Computed values

| crystal | symmetry | case | theory | remark | result | expt. |
|---|---|---|---|---|---|---|
| eta-Fe₅Si₃ | - | - | HISS | - | density of states N(E) averaged over approximately EF ± 0.4 eV 0.191 states/eV per atom; spin polarisation near the Fermi level -9.71 %; max. atomic spin moment ms 2.623 μB | ordered moment 1.05 μB (D8_8 (Mn5Si3 type), for Fe, 0 K, 4d site) |
| monoclinic Y₅ZrN₆ | C2/m | (010) facet, film thickness 15.3 Å | PBEsol | - | surface energy γ 2.23 J/m^2 | - |
| CoSb2-type rhodium diphosphide | - | - | SCAN+rVV10 | doubtful: it includes the strain energy of another functional's geometry | E_form -0.76 eV per atom | - |
| tetragonal InSn | I4₁/amd | (110) facet, film thickness 8.6 Å | r2SCAN | - | workfunction 3.90 eV | - |
| trigonal Sr₃ScTi₂O₉ | P3̄m1 | oxygen-site nitrogen (next to 2 Ti), 1 out of 18 | HSE12s | - | density of states N(E) averaged over approximately EF ± 0.4 eV 0.092 states/eV per atom | - |
| monoclinic Cd₆Hg₄Zn₂SbSe₁₁ | Cm | - | optPBE-vdW | doubtful: the moment doesn't fit the electron count, so bands are partly filled on this k-mesh | max. atomic spin moment ms 0.121 μB | - |
| rhombohedral LaYSeS | R3m | (112̄0) facet, film thickness 8.0 Å | r2SCAN | - | surface energy γ 1.06 J/m^2 | - |
| rock-salt ZnO | Fm-3m | Ge substituting for Zn, 1 in 16 | HSE06 | - | theoretical highest occupied to lowest unoccupied eigenvalue gap 1.059 eV | - |
| tetragonal Sr₃GeO₅ | I4/mcm | - | TASK | - | theoretical max. energy gap near EF 4.596 eV; theoretical highest occupied to lowest unoccupied eigenvalue gap 4.596 eV | - |
| InGa5P5As | Cm | - | MVS | - | theoretical max. energy gap near EF 1.034 eV; theoretical highest occupied to lowest unoccupied eigenvalue gap 1.034 eV | - |
| rhombohedral Ni₂Se₃ | R3̄c | (0001) facet, film thickness 13.0 Å | PBEsol | - | workfunction 5.09 eV | - |
| trigonal CaScCu₂Ga₂ | P3̄m1 | (112̄0) facet, film thickness 8.6 Å | vdW-DF | doubtful: it includes the strain energy of another functional's geometry | surface energy γ 1.38 J/m^2 | - |
| trigonal BaLaPd₂Sb₂ | P3̄m1 | (112̄0) facet, film thickness 4.6 Å | HSE06 | doubtful: it includes the strain energy of another functional's geometry | surface energy γ 0.90 J/m^2 | - |
| monoclinic ZrSn₂S₂Se₄ | Cm | atomically thin sheet, layer number N = 1 | rVV10 | doubtful: the gap is so narrow that the bands may be inverted | electron effective mass 0.53 mₑ | - |
| tetragonal V₇Rh | I4/mmm | - | HSE06 | - | density of states N(E) averaged over approximately EF ± 0.4 eV 0.728 states/eV per atom | - |
| tetragonal LaYCd₆ | P4/mmm | - | GAM | - | V/N 25.6 Å³ per atom | - |